{"compound": "ordered Mg₀.₃₇₅Zn₀.₆₂₅S", "space_group": "Pm", "method": "r²SCAN", "average of the 4 shortest interatomic distances from the S site [Å]": 2.378}
{"compound": "MoReC2S2", "space_group": "P2/m", "method": "LDA", "average of the 4 shortest interatomic distances from the S site [Å]": 2.382}
{"compound": "ordered Mg₀.₇₅Zn₀.₂₅S", "space_group": "Cm", "method": "GGA-PBE", "average of the 4 shortest interatomic distances from the S site [Å]": 2.440}
{"compound": "Pb₂SO₅", "space_group": "C2/m", "method": "r²SCAN", "average of the 4 shortest interatomic distances from the S site [Å]": 1.486}
{"compound": "Mg₂HgZnS₄", "space_group": "Cm", "method": "GGA-PBEsol", "average of the 4 shortest interatomic distances from the S site [Å]": 2.442}
{"compound": "Mg3Cd4HgS8", "space_group": "Pm", "method": "LDA", "average of the 4 shortest interatomic distances from the S site [Å]": 2.475}
{"compound": "HfZr3S8", "space_group": "C2/m", "method": "GGA-PBEsol", "average of the 4 shortest interatomic distances from the S site [Å]": 2.683}
{"compound": "CdSnCu2S4", "space_group": "C2", "method": "PBE+D3(BJ)", "average of the 4 shortest interatomic distances from the S site [Å]": 2.567}